Simulation summary

Ag at the Σ3 (111)[1-10] symmetric tilt grain boundary of bcc Mo, Mo substitutional site, 1.9 Å off the boundary plane, 1 solute/0.69 nm² by r2SCAN (remark: this method missed its lab check) -> segregation energy from a substitutional site in bulk Mo (negative if bound) -0.61 eV